Calculated properties

[DFT-r2SCAN] Si dangling bond back-bonded to three C atoms near the interface of SiO2 on the polar faces of 4H-SiC (model 3), 0.6 Å into the 4H-SiC from interface 1, the Si face, (0001), of 4H-SiC against SiO2, total charge +1, reaction: Si-H + H in a bond of the channel → bare Si + H2 (remark: one path at one site in one model; only H's modes are counted; the same calculation in HSE06 missed its lab check): zero-point correction to the forward barrier (with hydrogen) = -0.103 eV, zero-point correction to the forward barrier (with deuterium) = -0.073 eV, zero-point correction to the reverse barrier (with hydrogen) = 0.019 eV, zero-point correction to the reverse barrier (with deuterium) = 0.014 eV, zero-point correction to the reaction energy (with hydrogen) = -0.122 eV, zero-point correction to the reaction energy (with deuterium) = -0.086 eV
[DFT-r2SCAN] the Mo2N (fcc metal with ordered N in half of its octahedral holes)(001) / bcc Mo(110) junction, listed from the bottom up, matched at 3:8 surface cells, strained by up to 2.4%, each crystal's close-packed rows turned from the last one's by 8° (remark: this method missed its lab check; an idealized interface; it has moments that may be an artifact): work of adhesion (between the lower Mo2N and the upper Mo) = 3.71 J/m²
[transition-state theory with Eckart tunneling on r2SCAN-D4//ωB97X-D3(BJ)] homogeneous gas reaction SiHCl3 + CH3 → SiHCl2 + CH3Cl (abstraction route): log10 of the rate constant in cm³ molecule⁻¹ s⁻¹ (100 °C, high-pressure limit) = -29.0, log10 of the rate constant in cm³ molecule⁻¹ s⁻¹ (200 °C, high-pressure limit) = -25.4, log10 of the rate constant in cm³ molecule⁻¹ s⁻¹ (300 °C, high-pressure limit) = -23.1, log10 of the rate constant in cm³ molecule⁻¹ s⁻¹ (400 °C, high-pressure limit) = -21.5
[PBEsol on rescaled r2SCAN geometries] hexagonal molybdenum monophosphide (MoP) (#187), free-standing 1.75 nm thick (0001) film, thickness 11 atomic layers, two Mo-terminated surfaces, T = 300 K, I ∥ [11-20] (remark: not checked against measurements): ballistic conductance per width = 14.0 G₀/nm, ballistic conductance per cross-sectional area = 0.624 ×10¹⁵ S/m², ratio to the bulk's ballistic conductance per area = 0.993, ratio to the bulk's conductivity (at the same constant relaxation time) = 0.632
[PBEsol (partly with r2SCAN force constants) + T-matrix and Boltzmann transport] diamond-cubic germanium, substitutional copper impurity (Cu_Ge), 1×10²⁰ cm⁻³ of defects in the -3 charge state, neglecting phonon-carrier scattering (remark: the same calculation in r2SCAN missed its lab check on dopants that give free carriers; from a small supercell, whose images affect the defect strongly; the host's gap nearly or wholly closes in this functional; sensitive to a small gap between the defect's levels): lattice thermal conductivity at 200 K = 44.8 W/(m K), lattice thermal conductivity at 400 K = 24.7 W/(m K), lattice thermal conductivity at 600 K = 16.9 W/(m K)
[optB88-vdW//rev-vdW-DF2] dissociation of adsorbed SiF3CH3 into SiF2CH3* and F* on Si-terminated Mo3Si(110) (remark: not checked against measurements): reaction energy (each species adsorbed separately) = -0.04 eV
[HSE06 on r2SCAN geometries] amorphous 1:1:2 indium-gallium-zinc oxide, O atom (of those within 4 Å) whose 1s level changes most at an O vacancy holding one H (charge +1) (remark: such values missed their lab check; a learned potential made the glass; some sites include a lasting rearrangement of the glass): size of the quadrupole coupling C_Q of ¹⁷O (mean over 17 sites) = 3.81 MHz, size of the quadrupole coupling C_Q of ¹⁷O (lowest of 17 sites) = 1.79 MHz, size of the quadrupole coupling C_Q of ¹⁷O (highest of 17 sites) = 6.17 MHz, scatter (1σ) of the size of the quadrupole coupling C_Q of ¹⁷O (over 17 sites) = 1.41 MHz
[r2SCAN+rVV10] a-SiN:H ([H] = 20 at.%, cell composition Si44N62H26), one N2 molecule, guest in the most stable position of one cell, its centre 2.13 Å from the nearest atom of the empty glass, nearest guest–host pair N–H at 2.11 Å (remark: not checked against measurements; the glass is a bond-switching model; for the intact gas, which may also react with the glass): solution energy (from the free gas, negative if bound) = 0.43 eV, zero-point correction to the solution energy = 0.05 eV